DFT results

Compound	System	Method	Remark	¹¹⁵In NMR quadrupolar coupling parameter C_Q [MHz]
amorphous InGaZnO4	In atom (bonded to 5 O and 1 H; to 5 O without the defect; 1.87 Å from the defect) at an O vacancy holding one H (charge -1; as H on metal; the missing O was bonded to 3 In; nearest metals In at 1.9 Å, In at 2.0 Å, In at 2.2 Å, Zn at 3.0 Å and In at 3.1 Å)	LAK on r2SCAN geometries	such values missed their lab check, which had only other elements; a learned potential made the glass; it may ionize in a larger cell; metals trap two of the electrons, and in HSE06 such forms are almost never as stable as charge +1	-245